## KN3 (100) (I4/mcm) on an InSiTe3 (0001) (P-31m) substrate
r²SCAN+rVV10 results
W_sep: 0.220 J m⁻²
d_min (film–substrate): 3.36 Å
interface dipole barrier: -0.164 eV

## Si (100) (Fd-3m) on a C (100) (Fd-3m) substrate, fit 3
r²SCAN+rVV10 results
d_min (film–substrate): 1.90 Å

## rhombohedral TlInS2 (R-3m)
r2SCAN meta-GGA results
shear modulus: 26 GPa
modulus of elasticity: 66 GPa

## Mg3Sb2 (01-11) (P-3m1) on a CuInSe2 (110) (I-42d) substrate, fit 2
r²SCAN+rVV10 results
W_sep: 0.513 J m⁻²
d_min (film–substrate): 2.57 Å
interface dipole barrier: -0.116 eV

## monolayer Sb2Te2Se stacked on monolayer HfNBr
r²SCAN+rVV10 with HSE06 band edges results
conduction band offset (Sb2Te2Se relative to HfNBr): -0.392 eV

## MoS2 (0001) (R3m) on a LiBr (100) (Fm-3m) substrate
r²SCAN+rVV10 results
W_sep: 0.246 J m⁻²
d_min (film–substrate): 3.63 Å
interface dipole barrier: -0.0205 eV

## Cu2CdSnTe4 (101) (I-42m) on a GaN (11-20) (P6_3mc) substrate
r²SCAN+rVV10 results
W_sep: 0.907 J m⁻²
d_min (film–substrate): 1.92 Å
interface dipole barrier: 0.473 eV

## Au (111) (Fm-3m)/Ag2BaGeS4 (100) (I-42m) interface, fit 2
r²SCAN+rVV10 with HSE06 band edges results
remark: this method failed a lab check: a barrier's change between two metals on one substrate
n-type barrier height: 1.29 eV
p-type barrier height: 0.338 eV

## Mo (110) (Im-3m) on an InSe (0001) (R3m) substrate
r²SCAN+rVV10 results
d_min (film–substrate): 2.50 Å
interface dipole barrier: -0.588 eV

## Al (111) (Fm-3m) on a TiS2 (0001) (P-3m1) substrate
r²SCAN+rVV10 results
d_min (film–substrate): 2.41 Å
interface dipole barrier: -1.77 eV

## F-43m CdSe(111)A on P63/mmc MoS2(0001)
r²SCAN+rVV10 with HSE06 band edges results
valence band offset (CdSe relative to MoS2): 0.446 eV
conduction band offset (CdSe relative to MoS2): 0.390 eV

## Pt (111) (Fm-3m) on a V2AlC (0001) (P6_3/mmc) substrate, fit 2
r²SCAN+rVV10 results
W_sep: 6.03 J m⁻²
d_min (film–substrate): 2.35 Å
contact potential difference: 0.958 eV

## CeO2 (111) (Fm-3m) on a ZnO (0001)B (P6_3mc) substrate, fit 2
r²SCAN+rVV10 results
W_sep: 1.42 J m⁻²
d_min (film–substrate): 2.10 Å

## monolayer MoSe2 stacked on monolayer In2Se3-oct
r²SCAN+rVV10 with HSE06 band edges results
conduction band offset (MoSe2 relative to In2Se3-oct): 1.41 eV

## P-6m2 MoC(11-20) on P42/mnm MoO2(101)
r²SCAN+rVV10 results
W_sep: 4.00 J m⁻²
d_min (film–substrate): 2.07 Å

## P63/mmc Mg(10-10) on Pm-3m TiTc(100), fit 4
r²SCAN+rVV10 results
W_sep: 3.45 J m⁻²
d_min (film–substrate): 2.74 Å
contact potential difference: -0.517 eV

## MgGeAs2 (100) (I-42d) on a BaTiO3 (100) (Amm2) substrate
r²SCAN+rVV10 results
W_sep: 1.37 J m⁻²
d_min (film–substrate): 1.81 Å
interface dipole barrier: -0.177 eV

## Fm-3m PbTe(110) on I-42m Zr3GeO8(101)
r²SCAN+rVV10 with HSE06 band edges results
valence band offset (PbTe relative to Zr3GeO8): 3.58 eV
conduction band offset (PbTe relative to Zr3GeO8): -1.75 eV

## AgInO2 (01-12) (R-3m)/SiC (110) (F-43m)
r²SCAN+rVV10 with HSE06 band edges results
valence band offset (AgInO2 relative to SiC): -0.310 eV
conduction band offset (AgInO2 relative to SiC): -0.917 eV

## Ni (100) (Fm-3m)/CaH2 (100) (Pnma) interface
r²SCAN+rVV10 with HSE06 band edges results
remark: this method failed a lab check: a barrier's change between two metals on one substrate
n-type barrier height: 1.08 eV
p-type barrier height: 3.05 eV

## BeS (110) (F-43m) on a MoSe2 (0001) (P6_3/mmc) substrate, fit 2
r²SCAN+rVV10 results
W_sep: 0.245 J m⁻²
d_min (film–substrate): 3.44 Å
interface dipole barrier: -0.0377 eV

## PtTe2 (0001) (P-3m1) on a NbGe2 (10-11) (P6_222) substrate
r²SCAN+rVV10 results
W_sep: 1.02 J m⁻²
d_min (film–substrate): 2.75 Å
contact potential difference: 0.0112 eV

## F-43m ZnTe(110) on C2/c Y2SiO5(10-1)
r²SCAN+rVV10 results
W_sep: 0.706 J m⁻²
d_min (film–substrate): 1.96 Å
interface dipole barrier: 1.33 eV

## MgSb2O6 (100) (P4_2/mnm) on a LaOF (001) (P4/nmm) substrate
r²SCAN+rVV10 results
W_sep: 1.70 J m⁻²
d_min (film–substrate): 1.99 Å
interface dipole barrier: 1.53 eV

## RbHoSe2 (0001) (R-3m)/MoSe2 (0001) (P6_3/mmc)
r²SCAN+rVV10 with HSE06 band edges results
remark: 4f levels left out
valence band offset (RbHoSe2 relative to MoSe2): 1.01 eV
conduction band offset (RbHoSe2 relative to MoSe2): 2.17 eV

## SiGe (110) (F-43m)/MgI2 (01-11) (P-3m1)
r²SCAN+rVV10 with HSE06 band edges results
valence band offset (SiGe relative to MgI2): 1.60 eV
conduction band offset (SiGe relative to MgI2): -1.53 eV

## TmMg (110) (Pm-3m) on a MoTe2 (001) (P2_1/m) substrate
r²SCAN+rVV10 results
W_sep: 1.39 J m⁻²
d_min (film–substrate): 2.80 Å
contact potential difference: -0.863 eV

## β-Ga2O3/β-(InxGa1−x)2O3 (x = 0.125) heterojunction, coherently strained to (010)-oriented β-Ga2O3
a dielectric-dependent hybrid + spin-orbit coupling results
conduction band offset (β-In0.25Ga1.75O3 relative to β-Ga2O3): -0.237 eV
calculated band gap Eg of β-Ga2O3: 5.04 eV
calculated band gap Eg of β-In0.25Ga1.75O3: 4.85 eV

## ZnIn2Se4 (100) (I-4)/BaSrTi2O6 (110) (I4mm) [perovskite (100)]
r²SCAN+rVV10 with HSE06 band edges results
valence band offset (ZnIn2Se4 relative to BaSrTi2O6): -1.58 eV
conduction band offset (ZnIn2Se4 relative to BaSrTi2O6): -3.07 eV

## Si (111) (Fd-3m)/La2O3 (0001) (P-3m1), fit 2
r²SCAN+rVV10 with HSE06 band edges results
valence band offset (Si relative to La2O3): 2.29 eV
conduction band offset (Si relative to La2O3): -1.87 eV
experiment: the interface of Si with La2O3: valence band offset = 3 eV (Si's edge is the higher, film, XPS), conduction band offset = 2.3 eV (in size, film, XPS)

## NiGe on Ge(111)
r2SCAN meta-GGA results
interfacial energy per unit area (γ_int): 1.05 J m⁻²

## BaTiO3 (010) (Amm2)/CuBr (110) (F-43m)
r²SCAN+rVV10 with HSE06 band edges results
valence band offset (BaTiO3 relative to CuBr): -2.33 eV
conduction band offset (BaTiO3 relative to CuBr): -0.997 eV